First-principles data

With r2SCAN, we obtain for SrSn2As2 [R-3m, No. 166] a computed band gap of 0.0 eV.
Calculations on GeNbO4 [Cc, No. 9] with r2SCAN yield a computed band gap of 2.3 eV.
With HSE06+D3, we obtain for BiCuNi2O6 [Cmmm, No. 65] a computed band gap of 1.2 eV.
Calculations on Sr3Si2O7 [I4/mmm, No. 139] with HSE06 yield a computed band gap of 5.6 eV.
With HSE06, we obtain for K3TlSc2S6 [C2/m, No. 12] a computed band gap of 2.0 eV.
With r2SCAN, we obtain for BaZn4O5 [Pmn2_1, No. 31] a computed band gap of 1.7 eV.
With r2SCAN, we obtain for Mo5N4 [P2_1/c, No. 14] (treated as non-magnetic) a computed band gap of 0.0 eV.
Calculations on Ag3GaI4 [Cm, No. 8] with r2SCAN+rVV10 yield a computed band gap of 1.7 eV.